2H-MoTe2 (P63/mmc) with V on 3.12% of the Mo sites (4.1×10²⁰ cm⁻³) (bulk layered crystal, periodic array of neutral dopants, at the undoped r2SCAN+rVV10 lattice, no spin-orbit coupling) was studied in TASK on r2SCAN+rVV10 geometries (remark: not checked against measurements), where its ΔE_V on doping (host-core aligned) equals 0.056 eV, its retained spectral weight at the valence band maximum (VBM) equals 91 %, its percentage contribution of vanadium to the valence band maximum (VBM) equals 6.5 %, its CBM shift upon doping, with host-core alignment equals 0.019 eV, its Bloch character retained by the conduction band edge equals 99 % and its percentage contribution of vanadium to the conduction band minimum (CBM) equals 2.1 %.
Within r2SCAN+rVV10, parallel CdI₂-type ZnBr₂-on-ZrS₂ bilayer, AbC BcA stacked (sites lettered from the bottom, anions in capitals, strained to a common lattice) (remark: not checked against measurements) is found to have an E_v(Γ) vs. top-surface vacuum level of -6.785 eV, a wavefunction weight on layer 1 from the bottom at the valence band edge E_v of 100 %, a wavefunction weight on layer 2 from the bottom at the valence band edge E_v of 0.00 %, a conduction band edge at M with respect to the vacuum level above the slab of -5.208 eV, a contribution of layer 1 from the bottom to the conduction band minimum of 100 % and a contribution of layer 2 from the bottom to the conduction band minimum of 0.00 %.
gaseous pyridine was studied in binary-encounter-Bethe (BEB) theory on G0W0 levels//ωB97X-D3(BJ) (remark: this method missed its lab check), where its total electron-impact ionization cross section at the peak equals 13.3 Å².
CH₃CCHC(CH₃)O adsorbate on NiAl(100), Al-terminated was studied in rev-vdW-DF2, where its nearest surface Al distance from adsorbate C equals 2.03 Å, its nearest surface Al distance from adsorbate O equals 1.81 Å, its maximum C–C bond distance in the adsorbate equals 1.53 Å and its adsorbate C–O bond length equals 1.32 Å.
B-doped GaN (P63mc, 1.39% of Ga sites substituted, 6.1×10²⁰ cm⁻³) (periodic array of neutral dopants, at the undoped r2SCAN lattice, no spin-orbit coupling) was studied in TASK on r2SCAN geometries (remark: the same calculation in HSE06 missed its lab check), where its calculated dopant-induced band-gap change ΔE_g between host-derived band edges equals -0.027 eV.
S on O's site in rutile SnO2 in P42/mnm (net spin 1 μB at charge +1 and 0 μB at charge 0) was studied in DD-r2SCAN (remark: one charge is never the lowest (negative U)), where its configuration coordinate displacement ΔQ for the +1/0 transition equals 2.90 amu^½ Å and its largest single-atom relaxation between charge states +1 and 0 equals 0.30 Å.
Within r2SCAN + one-dimensional multiphonon theory with HSE06 coupling, a substitutional indium impurity at the aluminum site (InAl) in corundum (Al₂O₃) (net spin 1 μB at charge -1 and 0 μB at charge -2) (remark: one charge is never the lowest (negative U); such values missed their lab check badly, and real capture can be far faster) is found to have an electron capture cross-section σ_n at 300 K via direct multiphonon emission, defect charge q = -1 before capture of 5.6e-17 cm².
A surface Ni atom (bonded to H and 5 Si, and to Si of the adsorbate; 0.1 Å above the adsorbate-free surface's top heavy atom) beside intact adsorbed SiH2(NHtBu)2 on bare (010) surface of NiSi (space group Pnma, b < a and b < c) (coverage 0.44 per nm²) was studied in r2SCAN on r2SCAN+rVV10 geometries (remark: the thin slab distorts; the surface is metastable, as it has a lower form), where its atoms-in-molecules (AIM) charge on Ni in the ground state equals -0.29 e and its Bader atomic charge q(Ni) in the core-hole final state, hole charge counted equals 0.06 e.
Within r2SCAN+rVV10, an unsupported 6-cation-layer (001) slab cleaved from ferroelectric o-ZrO₂ (Pca21) (polar axis c, 1×2 cell, with 2 × (OH⁻ added on the positive face and H⁺ added on the negative face), doped with 1 Mg for Zr and 1 O vacancy per 53 Å² cell, dopants in the outermost cation layer at the polarization's negative face) (remark: this method missed its lab check; the doped film is only metastable with the dopants in the middle; includes a rearrangement of a face with the dopants in the middle) is found to have a segregation energy relative to the film centre, negative if favourable of -0.804 eV per Mg.
Within r2SCAN ΔSCF on r2SCAN+rVV10 geometries, a C atom (bonded to H and 2 C, and to Si of the surface) of intact adsorbed Ru(EtCp)2 on clean (0001) surface of β-Si₃N₄ (coverage 0.67 per nm²) (remark: not checked against measurements; the surface is metastable, as it has a lower form; partly dissociated, with a bond stretched by over 18%) is found to have a core-level C 1s binding-energy shift (relative to C bonded to H, 2 C and Ru in gaseous Ru(EtCp)2, 1.43, 1.43 and 2.18 Å from its heavy neighbours) of -0.24 eV, an initial-state part of the C 1s shift (relative to C bonded to H, 2 C and Ru in gaseous Ru(EtCp)2, 1.43, 1.43 and 2.18 Å from its heavy neighbours) of 0.79 eV and a final-state (screening) part of the C 1s shift (relative to C bonded to H, 2 C and Ru in gaseous Ru(EtCp)2, 1.43, 1.43 and 2.18 Å from its heavy neighbours) of -1.03 eV.
Within HSE06 on r2SCAN geometries, a Ga atom (bonded to 5 O; to 4 O without the defect; 3.77 Å from the defect) at an O vacancy (charge 0; the missing O was bonded to 2 Ga and 1 Zn; nearest metals Ga at 1.3 Å, Zn at 1.8 Å, Ga at 2.4 Å, Ga at 2.9 Å and Zn at 3.5 Å) in Ga-Zn-O in the amorphous phase (Ga:Zn at. ratio 5:1) (remark: such values missed their lab check; a learned potential made the glass) is found to have a ⁷¹Ga quadrupolar coupling constant C_Q of 14.5 MHz.
Within RPBE on r2SCAN geometries, dissolved Sn in ZrSi2 in Cmcm (rich limits set by the pure elements or spontaneous vacancies, ignoring other compounds) (remark: not checked against measurements) is found to have an equilibrium activation energy for diffusion by the interstitial mechanism, relative to its most stable site (Zr-rich limit) of 5.80 eV and an equilibrium activation energy for diffusion by the interstitial mechanism, relative to its most stable site (Si-rich limit) of 4.97 eV.
a 3-atom Ru cluster on α-cristobalite SiO2(101) with 4.9 NH2 per nm² (lowest flat-lying form) was studied in r2SCAN+rVV10 (remark: the surface is metastable, as it has a lower form), where its shortest bond length to surface N equals 2.08 Å, its overall charge state of the cluster from Bader charge analysis equals 0.23 e, its Hirshfeld net spin population N↑ − N↓ of the cluster equals 0.0 μB and its metal–support adhesion energy of the whole cluster, with the free cluster held in its adsorbed shape (positive if bound) equals 3.30 eV.
the aqueous oxidation of the Si-H bond of SiH3-H by peracetic acid with HF (3 further explicit waters, etchant at 1 mol/L, its parts already together, one-step oxidation) was studied in ωB97M-V/C-PCM//B3LYP-D4 (remark: this method missed its lab check), where its maximum Gibbs energy rise from the reactants or any minimum to a later transition state at 25 °C equals 151.1 kJ/mol and its log10 of the pseudo-first-order Eyring rate constant per bond in s⁻¹ at 25 °C and 1 mol/L preassociated etchant equals -13.7.
Anti-site disordering in Al₃Cu₂ in P3̄m1, no. 164 (long-range order parameter 0.75, where 1 is ordered and 0 random) was studied in PBEsol (remark: a cell changed shape, which a film might not allow), where its typical d_NN(Cu–Cu) equals 2.57 Å, its typical interatomic distance from copper to the closest aluminum atom equals 2.45 Å and its typical d_NN(Al–Al) equals 2.69 Å.
a single Bi adatom at an A step (with a square microfacet) of Re(0001) was studied in transition-state theory on PBEsol with r2SCAN+rVV10's prefactor (remark: the same calculation in r2SCAN+rVV10 missed its lab check on barriers; only a scale, as the barrier is under 3 kT), where its terrace hopping rate per path at 25 °C equals 4.9e+10 s⁻¹, its terrace hopping rate per path at 100 °C equals 8.5e+10 s⁻¹, its terrace hopping rate per path at 250 °C equals 1.6e+11 s⁻¹ and its terrace hopping rate per path at 400 °C equals 2.3e+11 s⁻¹.